Compound, Symmetry, Case, Functional, Remark, γ_surf [J m⁻²]
LiAuS2, C2/m, "(100) surface, 10.1 Å film", HSE06, -, 0.2
trigonal Rh2 Ru1(11-20), "P-3m1, trigonal", 6.7 Å film, r2SCAN, -, 2.8
Sr2ScO3F, P4/nmm, "(100) surface, 4.0 Å film", r2SCAN, -, 0.8
tetragonal La1 Si1 Zr1(1 0 0), "P4/nmm, tetragonal", 10.6 Å film, AM05, doubtful: it includes the strain energy of another functional's geometry, 1.4
trigonal Ni1 Ru1(11-20), "P3m1, trigonal", 6.6 Å film, HSEsol, doubtful: it includes the strain energy of another functional's geometry, 3.2
orthorhombic Mo6 Nb5 Ti1(0 0 1), "Immm, orthorhombic", 13.5 Å film, HSE06, doubtful: it includes the strain energy of another functional's geometry, 2.8
monoclinic N1 O1 Sc2(0 0 1), "C2/c, monoclinic", 11.1 Å film, r2SCAN+D3(BJ), -, 1.8
orthorhombic As1 Ta1 Te1(1 0 0), "Immm, orthorhombic", 5.4 Å film, vdW-DF-C09, doubtful: it includes the strain energy of another functional's geometry, 1.4
CaBiS2Br, C2/m, "(010) surface, 4.0 Å film", HSE06, -, 0.3
tetragonal La1 Pt2 Si1 Zn1(1 0 0), "P4/nmm, tetragonal", 4.2 Å film, r2SCAN+SOC, doubtful: it includes the strain energy of another functional's geometry, 1.2
cubic Ra1 Te1(1 1 0), "Fm-3m, cubic", 12.6 Å film, PBEsol, -, 0.5
tetragonal Au2 Ga2 Y1(1 0 0), "I4/mmm, tetragonal", 7.9 Å film, r2SCAN+SOC, -, 1.2
tetragonal N1 Nb1(1 1 0), "I41md, tetragonal", 7.1 Å film, LDA, doubtful: it includes the strain energy of another functional's geometry, 3.4
tetragonal Al2 Ba1 Te4(1 0 0), "P4/nbm, tetragonal", 12.7 Å film, BLYP+D3, doubtful: it includes the strain energy of another functional's geometry, 0.4
tetragonal Al1 Ca1 Zn3(1 0 0), "I4mm, tetragonal", 6.2 Å film, HSEsol, doubtful: it includes the strain energy of another functional's geometry, 1.1
tetragonal As2 Au1 Pd1 Sr1(1 0 0), "P4/nmm, tetragonal", 6.7 Å film, r2SCAN+rVV10, -, 1.0
cubic F6 Sn1 Sr1(0 0 1), "Fm-3m, cubic", 13.1 Å film, r2SCAN, -, 0.3
ThSi2-type YSi2(1 1 0), "I41/amd, tetragonal", 5.5 Å film, r2SCAN, -, 0.8
cubic Mg1 Zn2 Zr1(1 1 0), "Fm-3m, cubic", 16.1 Å film, r2SCAN, -, 1.3
orthorhombic Nb1 Sn1(0 0 1), "Cmcm, orthorhombic", 17.7 Å film, PBEsol, -, 2.0
V5Sb4, I4/m, "(110) surface, 20.7 Å film", r2SCAN+D3(BJ)+SOC, doubtful: it includes the strain energy of another functional's geometry, 0.9
roterbärite (CuPdBiSe3), -, "(0 1 0)-oriented surface, 4.0 Å film", PBEsol, -, 0.6
rhombohedral Nb3 Ta4(0001), "R-3m, rhombohedral", 6.6 Å film, PBEsol, -, 2.9
tetragonal Mo5 V4(1 1 0), "I4/mmm, tetragonal", 12.9 Å film, SCAN+rVV10, doubtful: it includes the strain energy of another functional's geometry, 3.1
Cd4MnS4Se, I-4, "(100) surface, 13.8 Å film", HSE06, -, 0.8
orthorhombic Au1 Pd1(1 0 0), "Pmma, orthorhombic", 7.0 Å film, PBEsol, -, 1.3
hexagonal Be2 Ru1(10-10), "P63/mmc, hexagonal", 3.7 Å film, LDA, doubtful: it includes the strain energy of another functional's geometry, 3.5
monoclinic Ag2 Cu7(1 0 0), "C2/m, monoclinic", 20.8 Å film, PBEsol, -, 1.5
tetragonal Mg1 Pt2 Sr1 Ti1(1 0 0), "I-4m2, tetragonal", 4.3 Å film, HSE06, doubtful: it includes the strain energy of another functional's geometry, 1.1
rhombohedral Bi1 I1 Sr2(11-20), "R-3m, rhombohedral", 4.9 Å film, r2SCAN, -, 0.5
tetragonal Co1 Fe3 Ni1(1 1 0), "P4mm, tetragonal", 5.2 Å film, SevenNet-0 (machine-learned potential), -, 2.0
rhombohedral Ba1 La2 Pt1(11-20), "R-3m, rhombohedral", 6.3 Å film, HISS, doubtful: it includes the strain energy of another functional's geometry, 0.7